DFT results

Crystal	Space group	Case	Theory	Remark	Result
MoN	P63/mmc	(0001) biaxial strain, ε = +1.6%	PBEsol	-	electronic density of states near the Fermi level (within about 0.2 eV) 0.393 states/eV per atom; elastic strain energy 11.12 meV atom⁻¹; average in-plane stress (tensile positive) 11.01 GPa
GeSi2	C2/c	(001) biaxial strain, ε = -2.4%	Tersoff (force field)	-	elastic strain energy 15.86 meV atom⁻¹; average in-plane stress (tensile positive) -5.214 GPa
Pb2LaIrO6	R-3	-	HSEsol	-	calculated bandgap energy 0.00 eV
CoNiC2O6	R-3	(10-10) biaxial strain, ε = +0.8%	PET-OMat-S (machine-learned potential)	-	elastic strain energy 0.858 meV atom⁻¹; average in-plane stress (tensile positive) 1.772 GPa
Pb2SnSe3	Cmcm	-	PBEsol	-	atomic volume 27.7 A^3/atom
CaBi2SnO6	R-3	(0001) biaxial strain, ε = -0.75%	PBE	-	unit-cell edge length a 6.053 Å; c 14.55 Å; density 7.258 g/cm^3; nearest-neighbor distance averaged over all atoms 2.171 Å; distance from oxygen to the closest atom in its first coordination shell 2.099 Å; d_max from O to its first coordination shell 2.478 Å
HMnO2	Pmn21	-	LDA	not the ground state	magnetic moment per atom 0.98 μB per atom
Cd3ZnSe2Te2	Cm	-1% uniaxial strain along [001]	LDA	-	average electron effective mass 0.05 m_e